Calculated properties

When Ni20Zn3P6 (nickel zinc phosphide) (space group No. 225) is calculated with r2SCAN meta-GGA, the nearest neighbours (Ni–P) is 2.15 Å and the nearest neighbours (Ni–Zn) is 2.48 Å.

We ran r2SCAN meta-GGA on NbWMo6 intermetallic (space group No. 123) and found that its absorption of a small sphere in water (400 to 700 nm) is 9.7 μm²/μm³ and its absorption of a small sphere in water (700 to 1350 nm) is 4.0 μm²/μm³.

When CsC4O2N2H3S (space group No. 12) is calculated with HSE06 hybrid DFT, the calculated least direct gap is 4.17 eV and the calculated band gap with spin-orbit coupling is 4.14 eV.

We ran r2SCAN meta-GGA on FeV2S4 (iron vanadium sulfide) (space group No. 12) and found that its electrons per atom (filled shells, Fe 3d) is 6.2, its band centre from the Fermi level (filled shells, Fe 3d) is -4.38 eV, its electrons per atom (filled shells, V 3d) is 3.7, its band centre from the Fermi level (filled shells, V 3d) is -2.27 eV, its electrons per atom (filled shells, S 3p) is 4.7 and its band centre from the Fermi level (filled shells, S 3p) is -4.03 eV.

When Zn2In2Ga3 intermetallic (space group No. 12) is calculated with r2SCAN meta-GGA, the width of hyperbolic range is 0.00 eV and the mean interband ε2 from 800 to 2500 nm is 91.

When C20H15NO (space group No. 2) is calculated with r2SCAN+rVV10, the quadrupole coupling size (N) is 1.43 MHz and the highest NQR line (N) is 1.13 MHz.

We ran r2SCAN meta-GGA on LaYCuZn intermetallic (space group No. 99) and found that its formation energy is -0.25 eV per atom.

We ran r2SCAN meta-GGA on AgScF4 (silver scandium fluoride) (space group No. 65) and found that its electrons per atom (filled shells, Ag 4d) is 9.9, its band centre from the valence band top (filled shells, Ag 4d) is -0.79 eV, its electrons per atom (filled shells, Sc 3d) is 1.0, its band centre from the valence band top (filled shells, Sc 3d) is -5.07 eV, its electrons per atom (filled shells, F 2p) is 5.6 and its band centre from the valence band top (filled shells, F 2p) is -4.37 eV.

We ran r2SCAN meta-GGA on AgAu5 intermetallic (space group No. 38) and found that its width of hyperbolic range is 0.00 eV and its mean interband ε2 from 800 to 2500 nm is 9.3.

We ran r2SCAN+rVV10 on Rb6AuH3Cl2 (space group C2/m) and found that its electron density of states mass is 1.6 m_e, its effective density of conduction states at 300 K is 5.1e+19 per cm³, its distance to the next conduction band is 0.75 eV, its hole mass is 5.4 m_e, its hole density of states mass is 6.6 m_e and its effective density of valence states at 300 K is 4.2e+20 per cm³.

When Ac2PuH8 (actinium plutonium hydride) (space group No. 71) is calculated with r2SCAN meta-GGA, the electrons per atom (filled shells, Pu 5f) is 5.5, the band centre from the valence band top (filled shells, Pu 5f) is -0.90 eV, the electrons per atom (filled shells, H 1s) is 1.0 and the band centre from the valence band top (filled shells, H 1s) is -4.42 eV.

We ran r2SCAN+rVV10 on C16H10AgClN4O6 (space group P-1) and found that its gap slope with pressure is -109 meV/GPa, its calculated gap slope with log volume is 1.79 eV, its calculated least direct gap slope with log volume is 1.78 eV and its hydrostatic bulk modulus is 16.3 GPa.